Calculated properties

When a (11-20)-oriented rhombohedral sodium lanthanum oxide NaLaO2 surface (#166) (film 5.4 angstroms in thickness) is calculated with PBE+D3(BJ), the calculated VBM–CBM gap is 1.73 eV.
We ran DFT-PBEsol on a (0 1 0)-oriented monoclinic Ge2Sb2Te5 surface (#8) (film 12.0 angstroms in thickness) and found that its calculated VBM–CBM gap is 0.29 eV. In experiments on bulk Ge2Sb2Te5 (amorphous), the optical gap is 0.7 eV (approximate).
When a (0 0 1)-oriented α-cristobalite GeO2 surface (film 7.2 angstroms in thickness) is calculated with DFT (r2SCAN), the calculated VBM–CBM gap is 2.75 eV. Experimentally, bulk GeO2 (rutile, P42/mnm) has a band gap of 4.68 eV.
We ran HSE06@PBE on a (100) slab of gallium aluminum arsenide GaAl2As3 (parent-cubic {110} orientation, thickness of about 8 Å, with replacement of the outermost arsenic by antimony) and found that its calculated VBM–CBM gap is 1.21 eV.